Simulation summary

DFT-PBE gives Au3AgSn4 (space group R3) ((0001)-plane biaxial strain: +1%) a density of states within about 0.2 eV of the Fermi level of 0.460 states/eV per atom, an energy relative to the unstrained cell of 0.945 meV/atom and a mean in-plane stress, positive in tension of 0.669 GPa. DFT-r2SCAN gives Pd2Au (space group Immm) a density of states within about 0.2 eV of the Fermi level of 1.215 states/eV per atom. LDA (VWN) predicts that GaAlNAs (space group R3m) ((0001)-plane biaxial strain: +1.5%) has a density of states within about 0.2 eV of the Fermi level of 0.131 states/eV per atom. DFT-r2SCAN gives Y3AlP4 (space group Pm-3m) a density of states within about 0.2 eV of the Fermi level of 0.122 states/eV per atom, a shear modulus (Hill average) of 56.64 GPa, a Young's modulus (Hill average) of 139.8 GPa, an elastic constant C11 of 195.8 GPa, an elastic constant C12 of 33.63 GPa and an elastic constant C44 of 44.40 GPa. DFT-r2SCAN gives NiAuSi4 (space group P4/mmm) (under an applied pressure of 6 GPa) (remark: doubtful) a density of states within about 0.2 eV of the Fermi level of 0.335 states/eV per atom. rev-vdW-DF2 gives BC8 Sn (+2% strain along the [001] axis, no transverse cell relaxation) a density of states within about 0.2 eV of the Fermi level of 0.324 states/eV per atom, an energy relative to the unstrained cell of 2.395 meV/atom and a uniaxial stress, positive in tension of 1.055 GPa. DFT-r2SCAN predicts that WMo3N4 (space group C2/m) (+3% [010] uniaxial strain) has a density of states within about 0.2 eV of the Fermi level of 0.423 states/eV per atom, an energy relative to the unstrained cell of 13.58 meV/atom and a uniaxial stress, positive in tension of 14.30 GPa. DFT-PBE gives TaReS4 (space group P-6m2) (under an applied pressure of 1 GPa) a density of states within about 0.2 eV of the Fermi level of 0.738 states/eV per atom. DFT-PBEsol predicts that Au2AgSn (space group Amm2) has a density of states within about 0.2 eV of the Fermi level of 0.285 states/eV per atom. DFT-PBE predicts that TaNb3C2N2 (space group I4/mmm) has a density of states within about 0.2 eV of the Fermi level of 0.420 states/eV per atom. rev-vdW-DF2 gives CuGaO2 (space group Cmc2_1) (-0.8% [001] uniaxial strain) (remark: doubtful) a density of states within about 0.2 eV of the Fermi level of 0.125 states/eV per atom. revPBE+D3(BJ) predicts that SrHg2SnO5 (space group P3m1) (remark: doubtful) has a density of states within about 0.2 eV of the Fermi level of 0.156 states/eV per atom. DFT-r2SCAN gives B2NAs (space group C2/m) ((001)-plane biaxial strain: -3%) a density of states within about 0.2 eV of the Fermi level of 0.105 states/eV per atom. DFT-PBE gives MoWN2 (space group P-3m1) (-1.2% [0001] uniaxial strain) a density of states within about 0.2 eV of the Fermi level of 0.439 states/eV per atom, a mean Fermi velocity of 7.266 10⁵ m/s, an energy relative to the unstrained cell of 2.866 meV/atom and a uniaxial stress, positive in tension of -7.302 GPa. PW91 predicts that ZrTaGe2 (space group P4/mmm) has a density of states within about 0.2 eV of the Fermi level of 0.530 states/eV per atom and a mean Fermi velocity of 4.486 10⁵ m/s. DFT-PBE gives A15 Cr3Si (sheared by +6.75% between the [110] and [001] axes) a density of states within about 0.2 eV of the Fermi level of 0.691 states/eV per atom.